First-principles data

According to r²SCAN, a neutral carbon-site vacancy (next to 2 Si and 2 Ti) in TiSiC₂ in P4̄m2 (relative to the pure elements, supercell of 32 atoms) has a defect formation enthalpy ΔH_f of 1.99 eV.